Crystal	Symmetry	Case	Theory	ΔV/V0 [%]
Th₅Sb₃	P6₃/mcm, No. 193	at a pressure of 4 GPa	r²SCAN	-4.585